{"formula": "TmCu4Ge2", "sg": "P42/mnm", "xc": "r2SCAN", "E_form [eV/atom]": -0.35}